Q: What does DFT (PBE) give for Cd2SeTe (P3m1)?
A: The energy relative to the R3m phase is 2.67 meV per atom.

Task: estimate the PET-MAD-S 1.6+D3(BJ) (machine-learned potential) result for zinc germanium nitride (ZnGeN2) (P3m1).
Answer: energy relative to the R3m phase 8.68 meV per atom

Q: What does WC give for 3C-SiC (F-43m)?
A: The energy relative to the R3m phase is -0.63 meV per atom.

Q: What does PBE+D3(BJ) give for indium monotelluride (InTe) (C2/m)?
A: The energy relative to the R3m phase is -2.46 meV per atom.

Q: What does PET-OMAD-S (machine-learned potential) give for germanium monoselenide (GeSe) (P6_3mc)?
A: The energy relative to the R3m phase is 151.3 meV per atom.

Task: estimate the DFT (PBE) result for Ag1 Li1 O1 (I4/mmm) (I-4m2 before relaxation).
Answer: energy relative to the R3m phase -221.7 meV per atom

Task: estimate the optB86b-vdW result for monoclinic InSe (C2/m).
Answer: energy relative to the R3m phase 1.66 meV per atom

Q: What does PET-OMat-S (machine-learned potential) give for wurtzite Si0.5Ge0.5?
A: The energy relative to the R3m phase is 11.67 meV per atom.

Task: estimate the TPSS result for delafossite cuprous aluminate (R-3m) (remark: doubtful: it includes the strain energy of another functional's geometry).
Answer: energy relative to the R3m phase -456.9 meV per atom

Task: estimate the DFT (r2SCAN) result for cubic perovskite BTO (remark: doubtful: it includes the strain energy of another functional's geometry).
Answer: energy relative to the R3m phase 4.88 meV per atom

Task: estimate the MACE-MPA-0 (machine-learned potential) result for KNbO3 (Pm-3m).
Answer: energy relative to the R3m phase 12.55 meV per atom

Task: estimate the DFT (PBE) result for ordered Cd0.5Zn0.5S (P-4m2).
Answer: energy relative to the R3m phase -13.85 meV per atom

Task: estimate the DFT (PBEsol) result for cubic SrTiO3 (Pm-3m).
Answer: energy relative to the R3m phase 0.19 meV per atom

Task: estimate the DFT-LDA result for GeSb2Te4 (I-4m2).
Answer: energy relative to the R3m phase 126.5 meV per atom

Q: What does DFT-LDA give for Ge1 S4 Sb2 (R-3m) (remark: doubtful: it includes the strain energy of another functional's geometry)?
A: The energy relative to the R3m phase is 185.4 meV per atom.

Task: estimate the r2SCAN+rVV10 result for cubic GeTe (Fm-3m).
Answer: energy relative to the R3m phase 25.91 meV per atom

Q: What does SevenNet-l3i5+D3(BJ) (machine-learned potential) give for 2H-cadmium(II) iodide (P-3m1)?
A: The energy relative to the R3m phase is -0.61 meV per atom.

Task: estimate the PET-OMAD-S (machine-learned potential) result for zinc-blende ZnS (F-43m).
Answer: energy relative to the R3m phase -0.80 meV per atom

Q: What does rSCAN give for bismuth antimonide (BiSb) (Fm-3m) (remark: doubtful: it includes the strain energy of another functional's geometry)?
A: The energy relative to the R3m phase is 71.24 meV per atom.

Task: estimate the DFT-LDA result for MgAl2O4 (Imma) (remark: doubtful: it includes the strain energy of another functional's geometry).
Answer: energy relative to the R3m phase -3.29 meV per atom

Task: estimate the DFT-LDA result for tungstenite (tungsten disulphide) (P6_3/mmc) (remark: doubtful: it includes the strain energy of another functional's geometry).
Answer: energy relative to the R3m phase -1.43 meV per atom

Q: What does DFT (PBEsol) give for PTO (PbTiO3) (Amm2)?
A: The energy relative to the R3m phase is -0.93 meV per atom.

Task: estimate the DFT (PBEsol) result for ordered In0.5Al0.5N (I-42d) (remark: doubtful: it includes the strain energy of another functional's geometry).
Answer: energy relative to the R3m phase -92.71 meV per atom